DFT results

Calculations on a Br atom (no bond to the surface; accepting 5 H bonds from O) of reacted HBr (split into Br (with no bond to the surface) and H (on O)) on non-crystalline HfO2 carrying 6.7 OH per nm² of surface (adsorbed at an areal density of 0.84/nm²) with r²SCAN on r²SCAN+rVV10 geometries (remark: one small patch, and a learned potential made the glass; other products may be lower) yield a ground-state Bader charge of Br of -0.74 e, a final-state Bader charge of Br, including the core-hole charge of 0.06 e and an adsorbate Bader electron gain in the core-hole state (overstates charge transfer) of 0.20.